Calculated properties

* cubic rocksalt (B1) GaN with beryllium and germanium substituting 12.5% and 12.5% of the cations, respectively, fully relaxed, single Ga36Be6Ge6N48 SQS: r2SCAN+rVV10 (remark: not checked against measurements) cell length a 4.198 Å